Simulation summary

θ-tantalum nitride (P-6m2, no. 187), diffusion of the Ni_Ta-Va_Ta complex, path: the lowest for long-range travel within one plane / DFT-r2SCAN (remark: a rival form or path lies close; not checked against measurements) / lowest principal value of the saddle's elastic dipole less the ground state's orientation average (positive if it expands the crystal): -9.0 eV / middle principal value of the saddle's elastic dipole less the ground state's orientation average (positive if it expands the crystal): 1.8 eV / highest principal value of the saddle's elastic dipole less the ground state's orientation average (positive if it expands the crystal): 14.7 eV
cubic zinc sulfide, diffusion of the Si_Zn-Va_Zn complex, path: the lowest for long-range travel, charge 0 / DFT-PBEsol (remark: not checked against measurements) / lowest principal value of the saddle's elastic dipole less the ground state's orientation average (positive if it expands the crystal): -7.2 eV / middle principal value of the saddle's elastic dipole less the ground state's orientation average (positive if it expands the crystal): -1.6 eV / highest principal value of the saddle's elastic dipole less the ground state's orientation average (positive if it expands the crystal): 2.7 eV
ZB gallium arsenide, interstitial beryllium (Be_i) diffusion, path: the lowest for long-range travel, charge +2 / DFT-PBEsol (remark: the same calculation in r2SCAN missed its lab check) / lowest principal value of the saddle's elastic dipole less the ground state's orientation average (positive if it expands the crystal): -1.8 eV / middle principal value of the saddle's elastic dipole less the ground state's orientation average (positive if it expands the crystal): -1.7 eV / highest principal value of the saddle's elastic dipole less the ground state's orientation average (positive if it expands the crystal): 1.7 eV
C-type yttrium oxide, interstitial lanthanum (La_i) diffusion, path: the lowest for long-range travel, charge +3 / DFT-r2SCAN (remark: not checked against measurements) / lowest principal value of the saddle's elastic dipole less the ground state's orientation average (positive if it expands the crystal): 0.0 eV / middle principal value of the saddle's elastic dipole less the ground state's orientation average (positive if it expands the crystal): 7.9 eV / highest principal value of the saddle's elastic dipole less the ground state's orientation average (positive if it expands the crystal): 11.8 eV